As measured, WSi2 (I4/mmm) has a formation enthalpy of -22.2 kcal/mol (298 K, listed as formation energy). r²SCAN gives tetragonal tungsten silicide an enthalpy of formation of -0.30 eV/atom.